crystal & case & functional & mean travel of the anions relative to the cations [Å] & effective charge of an anion over its travel [e] \\
\hline
polar orthorhombic (Pca21) Hf0.5Zr0.5O2 & (001) film at -1% biaxial strain, one quasi-random Hf16Zr16O64 cell, uniform polarization reversal with oxygen crossing the cation planes, through Pbcm & r²SCAN+rVV10 & 0.683 & -2.00 \\
polar orthorhombic (Pca21) Hf0.5Zr0.5O2 with La on 6.25% of the cation sites and compensating vacancies on 1.56% of the O sites & (111) film at -3% biaxial strain, one quasi-random Hf15Zr15La2O63 cell, uniform polarization reversal with the polar and spacer layers swapping roles & r²SCAN+rVV10 & 0.515 & -1.97 \\
wurtzite AlN with Er on 16.7% of the cation sites & stress-free, one quasi-random Al40Er8N48 cell, uniform polarization reversal through the layered hexagonal structure & r²SCAN+rVV10 & 1.149 & -2.99 \\
polar orthorhombic (Pca21) ZrO2 with Ce on 6.25% of the cation sites, with the dopants filling adjacent cation planes in turn, normal to the polar phase's b axis & stress-free, Zr30Ce2O64 cell, uniform polarization reversal with the polar and spacer layers swapping roles & r²SCAN+rVV10 & 0.561 & -1.96 \\